Calculated properties

At the r2SCAN ΔSCF level, substitutional phosphorus on the silicon site in beta-trisilicon tetranitride (charge -1, atom: P with 3 N at 1.72 to 1.77 Å, part of the defect) (remark: such values missed their lab check, which had only other elements) shows a core-level P 2p binding-energy shift (relative to P on Si's site at charge +1) of -3.43 eV, an initial-state part of the P 2p shift (relative to P on Si's site at charge +1) of -3.35 eV and a final-state (screening) part of the P 2p shift (relative to P on Si's site at charge +1) of -0.08 eV.
According to r2SCAN + Landauer transport, Mo at the Σ3(111)[1-10] coherent twin boundary in fcc Cu (on Cu sites, solute coverage 3.01 atoms/nm²) (remark: this method missed its lab check on pure metals' clean boundaries; the solute hardly binds there; the solute's site lies off the boundary plane; may not be converged) has a specific resistance added to the clean boundary's of 0.889 fΩ m², a specific resistance of 0.914 fΩ m², a mean electron reflection probability of 50.5 % and a Landauer conductance per area of 0.5526 ×10¹⁵ S/m².
At the RPBE on rescaled r2SCAN geometries level, an isolated [111] wire in vacuum, 0.75 nm in diameter, of aluminium (space group Fm-3m) (19 atoms per unit cell, T = 300 K, transport along the wire axis) (remark: not checked against measurements) shows a ballistic conductance (Fermi level shifted by -0.2 eV) of 1.64 G₀, a ballistic conductance (Fermi level shifted by -0.1 eV) of 3.33 G₀, a ballistic conductance (Fermi level shifted by +0.1 eV) of 5.03 G₀ and a ballistic conductance (Fermi level shifted by +0.2 eV) of 3.80 G₀.
According to ωB97M-V//ωB97X-D3(BJ), the gas-phase dissociative electron attachment e⁻ + Ru(Me-amd)2(CO) → Ru(Me-amd)2⁻ + CO (Me-amd: N,N'-dimethylacetamidinato) (remark: not checked against measurements; far from the other functionals; the double hybrid and the other functionals disagree) has a thermochemical threshold energy at 0 K of 1.27 eV.